Simulation summary

Crystal; Space group; Theory; Remark; Energy of formation [eV per atom]
ordered W0.5Mo0.5S0.5Se1.5; P3m1, trigonal; SevenNet-0 (machine-learned potential); doubtful: it includes the strain energy of another functional's geometry; -0.7
ordered Mg0.125Hg0.875O; P3m1, trigonal; DFT (LDA); doubtful: it includes the strain energy of another functional's geometry; -0.7